[ωB97M-V/SMD//B3LYP-D4] first transition state for aqueous cleavage of the Hf-O bond in Hf(OH)2F-OHf(OH)3, a cluster model of HfO2, by H2O2 with its O-O bond intact, 3 further explicit waters, etchant at 1 mol/L, a path on which the metal first binds the new group; at this point: Hf-O forms: Hf-O Wiberg bond order (bond to the leaving group) = 0.53, intrinsic atomic orbital charge on the central Hf = 1.84 e, intrinsic atomic orbital charge on the leaving O = -0.81 e, Hf-O Wiberg bond order (forming bond) = 0.08
[ωB97M-V/SMD//B3LYP-D4] second transition state in the aqueous cleavage of the Hf-O bond of Hf(OH)3-OTi(OH)3 (a cluster model of doped or mixed HfO2) by HCl, 3 further explicit waters, etchant at 1 mol/L, its parts already together, a path on which the metal first binds the new group; at this point: 2 H transfers: Hf-O Wiberg bond order (bond to the leaving group) = 0.33, intrinsic atomic orbital charge on the central Hf = 1.63 e, intrinsic atomic orbital charge on the leaving O = -0.78 e